At the ωB97X-D3(BJ) level, the transition state of the gas-phase ligand exchange Cu(dmap)2 + BCl3 → Cu(dmap)Cl + BCl2OCH(CH2N(CH3)2)(CH3) (doublet path; dmap: 1-dimethylamino-2-propoxide) shows a bond-breaking Cu···N distance of 2.12 Å, a Cu–N Mayer BO (bond being broken) of 0.38, a bond-breaking B···Cl distance of 2.51 Å, a B–Cl Mayer BO (bond being broken) of 0.31, a r(Cu–Cl) for the bond being formed of 2.27 Å and a Mayer bond order of the incipient Cu···Cl bond of 0.72.